Simulation summary

Formula  Space group  System  Functional  Remark  Result
Ru2Nb2C3  P-1  -  HSEsol  -  density of states within about 0.4 eV of the Fermi energy 0.290 states/eV per atom
NiCu6Zn  P4/mmm  -  DFT-r2SCAN  -  cell parameter a 5.077 Å; c-axis length 3.569 Å
Ti₆PdAu  Pm3̄, No. 200  point defect V_Ti⁰, relative to the pure elements, supercell of 32 atoms  DFT-HSE06  doubtful: it includes the strain energy of another functional's geometry  ΔE_f 2.59 eV
Ga₂STe₂  Imm2, No. 44  -  HSEsol+SOC  -  calculated minimum direct band gap 2.098 eV